Computed values

Task: estimate the SevenNet-0 (machine-learned potential) result for Be4SO3 in Amm2 (-2% biaxial strain in the (001) plane).
Answer: volume per atom 8.6 Å³/atom

Task: estimate the HSE06 result for SrPbAlTaO6 in F-43m.
Answer: volume per atom 11.9 Å³/atom

Q: What does r²SCAN give for Be2Sn2PAs3 in C2?
A: The volume per atom is 21.6 Å³/atom.

Task: estimate the r²SCAN result for B4PAsSb2 in R3m.
Answer: volume per atom 15.4 Å³/atom

Task: estimate the vdW-DF2 result for GaAlB2P4 in Amm2 (-3% biaxial strain in the (001) plane).
Answer: volume per atom 16.0 Å³/atom

Task: estimate the OFR2 result for Co2NiAl in P4/mmm.
Answer: volume per atom 11.0 Å³/atom

Q: What does PBEsol give for In3GaAs4 in P-4m2?
A: The volume per atom is 26.8 Å³/atom.

Task: estimate the r2SCAN+SOC result for CaCd3O4 in Pm-3m.
Answer: volume per atom 13.2 Å³/atom

Task: estimate the r²SCAN result for PdRh3 in P-6m2.
Answer: volume per atom 14.1 Å³/atom

Q: What does r²SCAN give for CaMg2Cu2 in I4/mmm?
A: The volume per atom is 20.4 Å³/atom.

Task: estimate the PET-OMAD-S (machine-learned potential) result for Mg2STe in R3m.
Answer: volume per atom 27.5 Å³/atom

Task: estimate the PBEsol result for Ta4Rh3Au in I4/mmm.
Answer: volume per atom 15.7 Å³/atom

Q: What does rVV10 give for OsTlOCl4 in C2/m (+1% biaxial strain in the (100) plane)?
A: The volume per atom is 22.5 Å³/atom.

Task: estimate the LDA result for Al8As7Sb in P-4m2.
Answer: volume per atom 23.2 Å³/atom

Task: estimate the r²SCAN result for CuAgGa4As2Te4 in C222.
Answer: volume per atom 26.8 Å³/atom

Q: What does EAM (force field) give for Ni7Ag in Fm-3m?
A: The volume per atom is 11.8 Å³/atom.